{"formula": "(101)-oriented alpha-cristobalite SiO2 with 4.9 Q3 Si-OH surface sites per nm²", "case": "band of the bend of OH bonded to Hf and Si (one mode per cell) at the reacting site after the step O-H* + HfI4 → O-HfI3* + HI, slab model with a cell area of 1.6 nm²", "xc": "PBEsol", "remark": "such values missed their lab check in r2SCAN+rVV10; the product may have lower forms", "harmonic wavenumber [cm-1]": 1176}
{"formula": "reaction IrCp(CO)2* → Ir(CO)2* + (Cp)* on Ir(100)", "xc": "harmonic transition-state theory on rev-vdW-DF2", "remark": "this method missed its lab check on barriers; it probably has a faster way to split", "log10 of the reverse rate coefficient in s⁻¹ per surface site at 300 °C, for unit coverages of the reacting species": 0.0, "log10 of the reaction probability per gas-surface collision at 300 °C": 0.0}
{"formula": "amorphous In-Ga oxide (In:Ga = 1:5)", "case": "O atom (bonded to 3 Ga; 2.69 Å from the defect) at interstitial H (charge -1; as a hydroxyl; nearest metals Ga at 2.2 Å, Ga at 2.3 Å, Ga at 2.3 Å, Ga at 2.6 Å and Ga at 2.7 Å)", "xc": "r2SCAN", "remark": "not checked against measurements; a learned potential made the glass; metals trap two of the electrons, and in HSE06 such forms are almost never as stable as charge +1; includes a lasting rearrangement of the glass; without the cell's charged background, about 0.2 eV higher per unit of positive charge; with the core hole its sign may differ", "initial-state contribution to the O 1s binding energy shift from the average over O atoms in the defect-free film [eV]": -0.39, "change in the atom's initial-state O 1s binding energy on introducing the defect [eV]": -0.18}
{"formula": "4H-carborundum", "case": "Ga–H defect pair (Ga_Si–H_i), 4H polytype, 0 charge state, Si site with 4 C neighbors at 1.89–1.90 Å", "xc": "r2SCAN", "Bader effective charge of an individual Si atom at a distance of 3.3 Å from the defect center [e]": 2.77, "average net Bader charge of 2 silicon atoms at a distance of 3.4 Å from the defect centre [e]": 2.79, "average net Bader charge of 2 silicon atoms at a distance of 3.6 Å from the defect centre [e]": 2.77, "Bader effective charge of an individual C atom at a distance of 5.1 Å from the defect center [e]": -2.78}
{"formula": "zinc-blende SiGe", "sg": "No. 216", "case": "Cr in an interstitial position (Cr_i), an ordered alloy, charge +1, spin 5/2, about Td symmetry, nucleus: Ge with 4 Si at 2.40 to 2.46 Å and 1 Cr at 2.82 Å, 2.82 Å from the atom with the most spin, mean of 6 alike", "xc": "DD-PBE0 on HSE06 geometries", "remark": "the isotropic part lacks core polarization", "isotropic component of the germanium-73 hyperfine tensor [MHz]": -0.45, "anisotropic ⁷³Ge hyperfine coupling constant b (A∥ = a + 2b) [MHz]": -0.69}
{"formula": "gallium(III) arsenide", "case": "Te–vacancy defect pair (Te_As–V_As), defect charge of +2", "xc": "r2SCAN", "Bader effective charge of an individual Ga atom at a distance of 4.5 Å from the defect center [e]": 0.65, "average net Bader charge of 2 arsenic atoms at a distance of 5.2 Å from the defect centre [e]": -0.65, "Bader effective charge of an individual As atom at a distance of 5.3 Å from the defect center [e]": -0.65, "Bader effective charge of an individual As atom at a distance of 5.7 Å from the defect center [e]": -0.64}
{"formula": "product adduct in the gas-phase ligand-exchange reaction of SiH2I2 with In(CH3)3 to give SiHI2CH3 and InH(CH3)2", "case": "multiplicity = 1", "xc": "PBE0-D3(BJ)//ωB97X-D3(BJ)", "remark": "not checked against measurements", "enthalpy relative to the separated reactants at 298 K [kJ/mol]": -66.0}
{"formula": "gas-phase proton-transfer reaction GaF3 + PH3 → Ga(PH2)F2 + HF", "xc": "PBE0-D3(BJ)//ωB97X-D3(BJ)", "remark": "the same calculation in ωB97M-V missed its lab check on activation energies", "298 K activation enthalpy for the singlet channel measured from the separated-reactant asymptote [kJ/mol]": 18.7}
{"formula": "gaseous iPr", "case": "name: isopropyl radical", "xc": "binary-encounter-Bethe (BEB) theory on G0W0 levels//ωB97X-D3(BJ)", "remark": "not checked against measurements", "electron-impact ionization rate constant (Maxwellian EEDF, Te = 2 eV) [m³/s]": 3e-16, "electron-impact ionization rate constant (Maxwellian EEDF, Te = 3 eV) [m³/s]": 2e-15, "electron-impact ionization rate constant (Maxwellian EEDF, Te = 5 eV) [m³/s]": 1.2e-14, "electron-impact ionization rate constant (Maxwellian EEDF, Te = 10 eV) [m³/s]": 6.2e-14}
{"formula": "layered hexagonal AlN alloyed with Zn and Si (16.7% and 16.7% of the cation sublattice, respectively), flat layers imposed", "case": "film constrained in plane to the (0001) net of the wurtzite phase, equibiaxial strain -2%, alloy modeled by one Al32Zn8Si8N48 SQS", "xc": "LDA", "remark": "the same calculation in HSE06 missed its lab check", "computed bandgap energy (counting any defect levels) [eV]": 2.27}
{"formula": "amorphous InGaZnO_x (In/Ga/Zn molar ratio 2/1/2)", "case": "O atom (neighbours Zn at 1.98 Å (which has 4 O), Zn at 2.02 Å (5 O), In at 2.11 Å (6 O), In at 2.22 Å (6 O); 3.86 Å from the defect) at interstitial H (charge -1; as H on metal; nearest metals In at 1.8 Å, Zn at 1.9 Å, Ga at 2.7 Å, Zn at 2.8 Å and In at 3.6 Å)", "xc": "r2SCAN", "remark": "not checked against measurements; a learned potential made the glass; usually not the lowest form at this charge; includes a lasting rearrangement of the glass; without the cell's charged background, about 0.2 eV higher per unit of positive charge; with the core hole its sign may differ", "initial-state contribution to the O 1s binding energy shift from the average over O atoms in the defect-free film [eV]": -0.53, "change in the atom's initial-state O 1s binding energy on introducing the defect [eV]": -0.23}
{"formula": "the gas-phase ligand exchange Hf(N(CH3)2)4 + Zn(C2H5)2 → Hf(N(CH3)2)3(C2H5) + Zn(N(CH3)2)(C2H5)", "xc": "PW6B95-D3(BJ)//ωB97X-D3(BJ)", "remark": "not checked against measurements", "enthalpy change from reactants to products at 298 K [kJ/mol]": 69.4}
{"formula": "hafnium zirconate", "sg": "No. 7", "case": "F–Y defect pair (F_O–Y_Zr), polar orthorhombic phase, Hf and Zr in alternate (001) planes, charge -1, spin 1/2, on the O site with 1 Hf and 2 Zr at a mean 2.11 Å, about C1 symmetry, nucleus: Y with 7 O at 2.14 to 3.05 Å and 1 F at 2.34 Å, part of the defect, 4.01 Å from the atom with the most spin", "xc": "HSE06", "remark": "hardly checked against measurements for such a metal; this charge is never the stable one; the isotropic part lacks core polarization", "yttrium-89 principal hyperfine coupling closest to zero [MHz]": 0.05, "⁸⁹Y HFC principal value (middle in magnitude) [MHz]": 0.13, "largest-magnitude principal value of the ⁸⁹Y hyperfine tensor [MHz]": 0.20}
{"formula": "gas-phase abstraction by NH2 from Ir(EtCp)(CO)2, giving Ir(cyclo[C(CHCH3)CHCHCHCH])(CO)2 and NH3", "xc": "ωB97M-V//ωB97X-D3(BJ)", "remark": "this method missed its lab check on transition metals' reaction enthalpies", "enthalpy change from reactants to products at 298 K [kJ/mol]": -74.5, "Gibbs free energy change for the reaction at 100 °C and 1 bar [kJ/mol]": -79.4, "Gibbs free energy change for the reaction at 200 °C and 1 bar [kJ/mol]": -80.7, "Gibbs free energy change for the reaction at 300 °C and 1 bar [kJ/mol]": -82.0, "Gibbs free energy change for the reaction at 400 °C and 1 bar [kJ/mol]": -83.3}
{"formula": "Sr3Ti2O7 member of the Ruddlesden-Popper homologous series", "case": "epitaxial (001) film at -0.5% misfit strain, I4/mmm symmetry, axes referred to the undistorted Ruddlesden-Popper cell, a ≤ b", "xc": "PBEsol", "remark": "the same calculation in r2SCAN+rVV10 missed its lab check; r2SCAN+rVV10 missed a lab check of how strain shifts anatase's soft mode", "proportion of the ionic dielectric response along a arising from the soft phonon": 0.22, "soft-mode fraction of the ionic dielectric constant along b": 0.22}
{"formula": "Pca2₁ Hf0.5Zr0.5O2 with La on 6.25% and W on 3.12% of the cation sites", "case": "stress-free cell, one SQS of composition Zr15Hf14La2WO64, uniform +P to -P reversal, polar ↔ spacer layers", "xc": "r²SCAN+rVV10", "mean anion shift relative to the cation sublattice [Å]": 0.562, "effective charge of an anion over its travel [e]": -1.96}
{"formula": "the reaction Ni(CH2CHCH2)2(g) → Ni(s) + 2 C2H2(g) + 2 CH3(g)", "xc": "ωB97M(2) with measured sublimation enthalpies", "remark": "the same calculation in ωB97M-V missed its lab check", "reaction enthalpy at 298 K [eV]": 7.05}
{"formula": "elemental silicon", "sg": "No. 227", "case": "ordered alloy with Ge substituting for 1 of 16 Si atoms, Si15Ge (F-43m), uncharged cell", "xc": "r2SCAN", "remark": "good to about 1 Å³", "misfit volume per Ge solute atom with respect to the pure host [Å^3]": 2.3}
{"formula": "isolated Ru adatom on monolayer WSe2 under 1.5% biaxial tensile strain", "xc": "HSE06+D3(BJ)//r²SCAN+rVV10", "remark": "the same calculation in r2SCAN+rVV10 missed its lab check on metal adatoms", "ΔE_ads from the free atom (negative = exothermic) [eV]": -2.248}
{"formula": "the reaction N2H4* → 2 NH2* on Mo(321) precovered with 6.3 Br per nm²", "case": "1.11 nm² cell", "xc": "harmonic transition-state theory on rev-vdW-DF2", "remark": "this method missed its lab check on clean surfaces' barriers", "base-10 logarithm of the forward reaction rate constant in s⁻¹ at 200 °C": 8.2, "base-10 logarithm of the forward reaction rate constant in s⁻¹ at 300 °C": 9.1, "base-10 logarithm of the forward reaction rate constant in s⁻¹ at 400 °C": 9.7, "log10 of the reverse rate coefficient in s⁻¹ per surface site at 300 °C, for unit coverages of the reacting species": -16.2}
{"formula": "amorphous GaZnO_x (Ga/Zn = 2/1)", "case": "Ga atom (bonded to 5 O at 1.84 to 2.24 Å), pristine structure from quench run 5", "xc": "r2SCAN", "remark": "such values missed their lab check; a learned potential made the glass", "⁷¹Ga quadrupolar coupling constant C_Q [MHz]": 18.8, "EFG asymmetry parameter η": 0.26}
{"formula": "indium(III) phosphide", "sg": "No. 216", "case": "knocked-on phosphorus atom, struck atom bonded to 4 In, 15.7 eV transferred, single event, 144 atoms per cell, 0 K, initial momentum along [0.17 -1 0.01], 48° off the direction to a bonded atom, In lying 4.6 Å downrange at a lateral offset of 1.7 Å", "xc": "r²SCAN molecular dynamics", "number of In lattice sites left unoccupied": 0.00, "number of P lattice sites left unoccupied": 1, "total number of atoms left in interstitial, off-lattice or antisite positions": 3, "number of atoms that replaced another atom of the same element": 0.00, "final distance of the primary recoil atom from its original lattice site [Å]": 4.1}
{"formula": "sixfold-coordinated site on ScF3(100)", "case": "reaction Sc* + 3 F* + H(Me2amd)(g) → Sc vacancy + ScF2(Me2amd)(g) + HF(g) (Me2amd = N,N'-dimethylacetamidinate) at a top Sc atom (originally bonded to 6 F), in-plane supercell area: 1.62 nm2", "xc": "r²SCAN+rVV10", "remark": "this method missed its lab check on which materials etch; includes a rearrangement of the surface; the vacancy's form may be peculiar to r2SCAN+rVV10", "overall ΔE per removed atom [eV]": 4.47}
{"formula": "N2H4* → NH2NH* + H* on Ru(0001) precovered with 1.3 hfac nm⁻²", "case": "1.59 nm² cell, hfac: hexafluoroacetylacetonate", "xc": "harmonic transition-state theory on rev-vdW-DF2", "remark": "this method missed its lab check on clean surfaces' barriers", "base-10 logarithm of the forward reaction rate constant in s⁻¹ at 200 °C": 3.1, "base-10 logarithm of the forward reaction rate constant in s⁻¹ at 300 °C": 5.0, "base-10 logarithm of the forward reaction rate constant in s⁻¹ at 400 °C": 6.3, "log10 of the reverse rate coefficient in s⁻¹ per surface site at 300 °C, for unit coverages of the reacting species": 0.1}
{"formula": "amorphous InGaZnO_x (In/Ga/Zn molar ratio 2/3/1)", "case": "10 O atoms (those within 4 Å of the defect) at interstitial H (charge -1; as H on metal; nearest metals In at 1.7 Å, Zn at 2.7 Å, Zn at 2.9 Å, Ga at 3.3 Å and Ga at 3.8 Å)", "xc": "r2SCAN", "remark": "not checked against measurements; a learned potential made the glass; usually not the lowest form at this charge; includes a lasting rearrangement of the glass; without the cell's charged background, about 0.2 eV higher per unit of positive charge", "average initial-state O 1s BE shift vs. the same atoms in the defect-free cell [eV]": 0.00}
{"formula": "monoclinic hafnium dioxide", "sg": "No. 14", "case": "Ti–N defect pair (Ti_Hf–N_i), charge 0, spin 1/2, about C1 symmetry, nucleus: N with 1 O at 1.32 Å, 1 Ti at 2.04 Å and 2 Hf at 2.24 to 2.45 Å, part of the defect and with the most spin", "xc": "PBEsol on HSE06 geometries", "remark": "this charge is never the stable one", "¹⁴N isotropic hyperfine coupling constant [MHz]": 9.66, "dipolar hyperfine coupling T of ¹⁴N (A∥ = A_iso + 2T) [MHz]": 25.0, "¹⁴N nuclear quadrupole coupling constant [MHz]": -3.95, "net spin within the atom's Voronoi cell [electrons]": 0.490}
{"formula": "theta-aluminium oxide", "sg": "No. 12", "case": "Cl hopping between interstitial positions, path: the lowest for long-range travel along one line, charge +1", "xc": "HSE06", "remark": "a rival form or path lies close; not checked against measurements", "lowest eigenvalue of the saddle-point elastic dipole tensor relative to the orientation-averaged ground state (positive for lattice expansion) [eV]": -10.7, "intermediate principal component of the activation elastic dipole, saddle point minus orientation-averaged ground state (positive if it expands the crystal) [eV]": -2.8, "maximum eigenvalue of the elastic dipole difference P_saddle − ⟨Pgs⟩, with ⟨ ⟩ the average over orientations (positive = expansive) [eV]": 5.6}
{"formula": "wz-GaN with a cation-site In concentration of 8.33%", "case": "ε = +3% (biaxial), (0001) film, Ga44In4N48 SQS supercell, collective wurtzite-to-wurtzite inversion via the layered-hexagonal geometry", "xc": "r²SCAN+rVV10", "remark": "this method missed its lab check; real films switch at far lower fields", "intrinsic Ec from the steepest slope of the path (forward) [MV/cm]": 34.0, "homogeneous-switching coercive field from the path's steepest slope, backward [MV/cm]": 33.9}
{"formula": "gaseous CCl3O", "case": "name: trichloromethoxy radical", "xc": "G0W0@ωB97X-D3(BJ)//ωB97X-D3(BJ)", "remark": "not checked against measurements", "binding energy of occupied level 19 counted down from the HOMO, degenerate levels counted once [eV]": 26.2, "binding energy of occupied level 20 counted down from the HOMO, degenerate levels counted once [eV]": 28.0, "binding energy of occupied level 21 counted down from the HOMO, degenerate levels counted once [eV]": 33.2, "binding energy of occupied level 22 counted down from the HOMO, degenerate levels counted once [eV]": 34.5}
{"formula": "clean Y2O3(111) (bixbyite, space group Ia-3)", "case": "surface Y atom (bonded to 5 O, and to O of the adsorbate; 1.2 Å below the adsorbate-free surface's top heavy atom; one of 2 alike) beside intact adsorbed HCOOH, areal coverage of 0.52 per square nanometer", "xc": "r²SCAN+rVV10", "remark": "at best metastable, as a reacted form is lower", "shortest Y–O bond length [Å]": 2.17, "maximum Y–O bond length [Å]": 2.42, "Y–O bond length to the adsorbate [Å]": 2.27}
{"formula": "gas-phase reaction Ru(CO)4 → Ru(CO)3 + CO", "xc": "a collision-limit estimate on r²SCAN-D4//PBE0-D3(BJ)", "remark": "not checked against measurements", "upper-limit estimate of log10(k∞ / s⁻¹) at T = 200 °C": -2.3, "upper-limit estimate of log10(k∞ / s⁻¹) at T = 300 °C": 1.2, "upper-limit estimate of log10(k∞ / s⁻¹) at T = 400 °C": 3.7}
{"formula": "rutile titania", "sg": "No. 136", "case": "Mg–H defect pair (Mg_Ti–H_i), charge -1, C1 symmetry, atom: the defect's H, with 1 O and 1 Ti as neighbours", "xc": "r2SCAN", "remark": "the perfect host has unstable modes in r2SCAN", "largest eigenvalue of the on-site force-constant matrix (all other atoms held fixed) [eV/Å²]": 44.1, "on-site force constant along the intermediate principal axis (all other atoms fixed) [eV/Å²]": 3.92, "minimum principal value of the onsite force-constant tensor Φii (all other atoms clamped) [eV/Å²]": 1.75, "decrease in harmonic zero-point energy on replacing hydrogen with deuterium [meV]": 91}